First-principles data

We ran r²SCAN on orthorhombic MoPbSr₂O₆ [Cmc2₁] and found that its density is 5.13 g/cm^3, its E_compound − E_competing phases is 73 meV per atom and its cohesive energy per atom is 5.35 eV atom⁻¹.
When monoclinic NiSi₂P₃ [Cc] is calculated with PBEsol, Reuss's bound at 300 K, the PBEsol-calculated K_Reuss at 300 K is 110.6 GPa.
We ran HSE on orthorhombic HfNa₂Se₃ [Fddd] and found that its calculated direct gap E_g^dir is 2.39 eV.
We ran r²SCAN on cubic AlCuLi₂ [Fm3̄m] and found that its ΔH_f is -0.01 eV atom⁻¹.
When Sr2InN [Cmcm] is calculated with r²SCAN+rVV10, the width of the hyperbolic energy window is 0.99 eV, the chroma in the L*a*b* color space is 8, the lightness index L* is 68, the CIELAB a* is 5, the b* is -7 and the minimum ħω_p over polarizations is 0.80 eV.
We ran r²SCAN on triclinic Al₃BS₆ [P1] and found that its ΔH_f is -1.01 eV atom⁻¹.
When cubic Be₂₃Hf₆ [Fm3̄m] is calculated with r²SCAN, the average volume per atom is 10.8 Å3/atom.
When hexagonal GaZnMg [P6₃mc] is calculated with GGA-PBEsol, the ΔH_f is -0.11 eV atom⁻¹.
When orthorhombic NbSrO₃F [Cmc2₁] is calculated with GGA-PBEsol, the magnetic moment per atom is 0.00 Bohr magnetons per atom.
When rhombohedral RbKI₂O₆ [R3m] is calculated with r²SCAN, the ΔH_f is -0.99 eV atom⁻¹.
We ran AMSET (r²SCAN's bands fitted to HSE06's, with spin-orbit coupling) on Mg2SnO4 [P4122] (temperature: 300, bands: hse06, carriers: electrons, doping: 19) and found that its AMSET-calculated electron mobility μ_e at 300 K is 226 cm²/(V s), its electron drift mobility along the second-best axis at T = 300 K from AMSET is 230 cm²/(V s), its polar optical phonon (POP) fraction of intrinsic electron scattering at 300 K is 97 %, its inverse electron lifetime due to polar phonons in the impurity-free crystal at 300 K is 21.6 per ps, its electron mobility at n = 10¹⁹ cm⁻³ and 300 K (AMSET) is 109 cm²/(V s) and its AMSET n-type conductivity at 300 K for n = 10¹⁹ cm⁻³ is 174 S/cm.
We ran an optimally tuned hybrid (PBE-based) on rhombohedral LiSbO₃ [R3c] and found that its tuned fraction of short-range exact exchange is 26.6 % and its quadratic spread of the Wannier function used to tune the functional is 0.85 Å².